Simulation summary

## ordered K0.5Na0.5AuTe (space group #38)
HSE06 results
electron band mass: 0.46 m0

## PbAg2BeS4 (space group #82)
HSE06 results
electron band mass: 0.18 m0

## CdSr2O3 (space group #71)
SCAN+rVV10 results
electron band mass: 0.34 m0

## Al5As3Se3 (space group #25)
PBEsol results
electron band mass: 0.30 m0

## ordered Mg0.25Cd0.25Zn0.5Te (space group #156)
r2SCAN+D3(BJ) results
electron band mass: 0.13 m0

## In2CdSiP4 (space group #121)
r2SCAN+rVV10 results
electron band mass: 0.16 m0

## Ba4Zr3PbO12 (space group Im-3m)
rMGGAC results
electron band mass: 0.41 m0

## Ca2YSbO6 (space group #146)
r2SCAN results
electron band mass: 0.48 m0

## Rb2KI3 (space group P-3m1)
PBEsol results
electron band mass: 0.32 m0

## RbTaOI4 (space group C2)
r2SCAN+D3(BJ) results
electron band mass: 1.38 m0

## ordered Ga0.4Al0.6As0.8Sb0.2 (space group #160)
EV93 results
electron band mass: 0.10 m0

## Li2RbAs (space group #225)
HSE06 results
electron band mass: 0.17 m0

## ordered NaTa0.5Nb0.5O3 (space group #44)
SOGGA results
electron band mass: 0.45 m0

## CaMg5Se6 (space group Cm)
r2SCAN results
electron band mass: 0.23 m0

## ordered Ga0.8Al0.2N (space group #82)
r2SCAN results
electron band mass: 0.21 m0

## ordered In0.25Ga0.25Al0.5Sb (space group #8)
r2SCAN results
electron band mass: 0.06 m0

## BaSrH3I (space group C2/m)
GLLB-SC results
remark: doubtful
electron band mass: 0.48 m0

## MgZn7S4O4 (space group Cm)
r2SCAN results
electron band mass: 0.21 m0

## MgZnCdSe3 (space group P21)
PBEsol results
electron band mass: 0.12 m0

## La2SeSHF (space group #156), m/n superlattice, m = 1, n = 1
PBEsol results
electron band mass: 0.40 m0

## K3HF2 (space group P-3m1)
LDA results
electron band mass: 0.53 m0

## ZnCaAsCl (space group #166)
HSE06+D3(BJ) results
electron band mass: 0.18 m0

## ordered BeBr1.5I0.25Cl0.25 (space group #1)
PBEsol+D3 results
electron band mass: 0.31 m0

## Ag2Ba2SeTeBr2 (space group #99)
r2SCAN results
electron band mass: 0.34 m0